With SevenNet-l3i5 (machine-learned potential), we obtain for TiMoP<sub>2</sub> (Imm2) a G<sub>Hill</sub> of 71.67 GPa, an E<sub>VRH</sub> of 187.8 GPa, a VRH Poisson's ratio of 0.310, a speed of sound (longitudinal, polycrystalline) of 6.735 km/s, a transverse sound velocity v<sub>t</sub> of the polycrystalline aggregate of 3.531 km/s and a Debye characteristic temperature from elastic data of 478.3 K.

With PBE, we obtain for the (110) surface of ZrVMnOs (F-43m) (6.6 Å film) (remark: doubtful) an electronic density of states near the Fermi level (within about 0.2 eV) of 1.328 states/eV per atom.

With PBE+D3(BJ), we obtain for Sn5ZnO6 (Pm) (remark: without LO-TO splitting) a maximum zone-center phonon frequency (no LO-TO splitting) of 511 cm^-1.

Calculations on the (11-20) surface of CoCu<sub>3</sub> (R-3m) (film thickness 5.0 Å) with PBEsol yield an E<sub>vac</sub> − E<sub>F</sub> of 4.5 eV.